Simulation summary

According to HISS, the hexagonal Al$_{2}$NiPtTi$_{2}$ (11$\bar{2}$0) surface in P$\bar{6}$m2 (6.5-Å-thick slab) (remark: doubtful: it includes the strain energy of another functional's geometry) has a surface energy of 2.2 J/m2. According to DFT-PBEsol, rhombohedral HgIn$_{4}$P$_{4}$S in R3m has an elastic constant C13 of 39.65 GPa, an elastic constant C33 of 120.8 GPa, an elastic constant C44 of 25.33 GPa, a Poisson's ratio (Hill average) of 0.306, a longitudinal speed of sound in a polycrystal of 4.412 km/s and a transverse speed of sound in a polycrystal of 2.332 km/s. According to PET-OMat-S (machine-learned potential), In incorporated on the Si sublattice (In$_{\mathrm{Si}}$) (8-fold site) in hexagonal BaPd$_{6}$Si$_{4}$ in P$\bar{6}$m2 (1 of 12 replaced) has a substitution energy of 0.4 eV. According to AM05, Co incorporated on the Ru sublattice (Co$_{\mathrm{Ru}}$) in hexagonal Ir$_{3}$Ru in P6$_{3}$/mmc (1 of 6 replaced) (remark: doubtful: it includes the strain energy of another functional's geometry) has a substitution energy of 0.1 eV. According to DFT (r2SCAN), CaMgAu2 in P4/mmm has a calculated band gap of 0.0 eV. At the BLYP level, the hexagonal AuGe$_{2}$In$_{3}$Sr$_{3}$ (10$\bar{1}$0) surface in P$\bar{6}$2m (6.5-Å-thick slab) (remark: doubtful: it includes the strain energy of another functional's geometry) shows a surface energy of 0.5 J/m2. According to hybrid DFT (HSE06), Te incorporated on the As sublattice (Te$_{\mathrm{As}}$) (site 1 of 2) in monoclinic As$_{2}$B$_{4}$PSb in Cm (1 of 12 replaced) has a calculated widest gap near the Fermi level of 1.297 eV and a calculated gap between filled and empty levels of 0.000 eV. At the hybrid DFT (HSE06) level, the monoclinic ClFeO$_{2}$Sr (100) surface in C2/m (9.5-Å-thick slab) (remark: not the ground state) shows a surface energy of 0.8 J/m2. At the DFT (r2SCAN) level, the trigonal Co$_{2}$NiRu$_{3}$ (11$\bar{2}$0) surface in P3m1 (6.6-Å-thick slab) (remark: doubtful) shows a surface energy of 2.8 J/m2. At the HSEsol level, the rhombohedral Hg$_{3}$MgTe$_{4}$ (11$\bar{2}$0) surface in R3m (11.5-Å-thick slab) (remark: doubtful: it includes the strain energy of another functional's geometry) shows a surface energy of 0.2 J/m2. At the DFT (r2SCAN) level, the (100) surface of W7Ag in Cmmm (6.3 Å film) shows a mean distance to the nearest neighbour of 2.549 Å, a distance between the film's outermost nuclei of 5.133 Å and a shortest distance between two atoms of 2.473 Å. At the hybrid DFT (HSE06) level, a neutral Ca vacancy (V$_{\mathrm{Ca}}$) in orthorhombic AlAuCa in Pnma (24-atom supercell) shows a density of states within about 0.4 eV of the Fermi level of 0.355 states/eV per atom. At the HSEsol level, the monoclinic InO$_{4}$Ta (001) surface in C2/m (19.9-Å-thick slab) shows an electron affinity of 5.4 eV. According to DFT (r2SCAN), a (110)-oriented film of AuGeLa$_{2}$ (film thickness ~10 Å, plane indexed on the ordered lattice, Ce replacing the outermost La atoms) has a density of states within about 0.2 eV of the Fermi level of 0.771 states/eV per atom, a spin polarisation near the Fermi level of 51.98 % and a largest spin moment on one atom of 1.244 μB. At the hybrid DFT (HSE06) level, hexagonal GeIrTi in P$\bar{6}$m2 shows a density of states within about 0.4 eV of the Fermi level of 0.515 states/eV per atom, a shear modulus (Hill average) of 88.64 GPa, a Young's modulus (Hill average) of 234.4 GPa, an elastic constant C11 of 408.1 GPa, an elastic constant C12 of 241.9 GPa and an elastic constant C13 of 82.93 GPa. At the Stillinger-Weber (force field) level, Cd3S2Te in Imm2 shows a volume of 28 Å³/atom. According to DFT (r2SCAN), a neutral In vacancy (V$_{\mathrm{In}}$) in tetragonal Au$_{7}$In$_{2}$MnSb$_{2}$ in I4/mmm (24-atom supercell) (remark: not the ground state) has a density of states within about 0.4 eV of the Fermi level of 0.399 states/eV per atom, a spin polarisation near the Fermi level of -2.82 %, a net spin moment of the cell of 9.333 μB and a largest spin moment on one atom of 4.461 μB. At the PET-OMat-S (machine-learned potential) level, tetragonal Ni$_{4}$Pd$_{4}$Pt in I4/mmm shows a shear modulus (Hill average) of 62.99 GPa, a Young's modulus (Hill average) of 169.4 GPa, an elastic constant C11 of 278.1 GPa, an elastic constant C12 of 116.6 GPa, an elastic constant C13 of 158.3 GPa and an elastic constant C33 of 216.6 GPa. At the DFT-PBEsol level, a neutral P vacancy (V$_{\mathrm{P}}$) in tetragonal BaCu$_{5}$P$_{2}$Pd in P4/mmm (36-atom supercell) shows a density of states within about 0.4 eV of the Fermi level of 0.368 states/eV per atom. At the hybrid DFT (HSE06) level, cubic Co$_{2}$GeMn in Fm$\bar{3}$m shows a density of states within about 0.4 eV of the Fermi level of 0.486 states/eV per atom, a spin polarisation near the Fermi level of -32.89 % and a largest spin moment on one atom of 3.667 μB. In the lab, Co2GeMn (Fm-3m) shows an ordered moment of 3.6 μB (L21, for Mn). According to EAM (force field), the tetragonal AgCo$_{2}$Cu (100) surface in I4/mmm (7.1-Å-thick slab) has a surface energy of 1.5 J/m2. At the r2SCAN+rVV10 level, trigonal IrO$_{6}$RhSr in P312 shows a density of states within about 0.4 eV of the Fermi level of 0.507 states/eV per atom, a spin polarisation near the Fermi level of 28.40 % and a largest spin moment on one atom of 0.841 μB. At the hybrid DFT (HSE06) level, VP4 in C2/c shows a calculated band gap of 0.0 eV. According to DFT (r2SCAN), monoclinic Co$_{2}$NbSi$_{4}$Ta$_{3}$ in C2 has a density of 10.37 g/cm³, a mean distance to the nearest neighbour of 2.395 Å, a lattice constant a of 6.154 Å, a lattice constant b of 7.733 Å, a lattice constant c of 6.155 Å and a β of the conventional cell of 108.7 °.